Calculated properties

According to PET-OMAD-S (machine-learned potential), the ordered InP0.6Sb0.4 (100) surface in Imm2 (6.5 Å thin film) has an E_surf of 0.56 J/m². According to GGA-PBEsol, the Ba2HF3 (11-20) surface in R3m (6.6 Å thin film) has an E_surf of 0.45 J/m². According to PW91, substitutional Ta on the Zr site in scheelite-type ZrSiO4 (1 out of 4) has a total spin moment per cell of 1 μ_B and a maximum local spin moment of 0.730 μ_B. At the GGA-PBEsol level, the rutile GeO2 (100) surface (17.7 Å thin film) shows an electron affinity χ of 6.40 eV.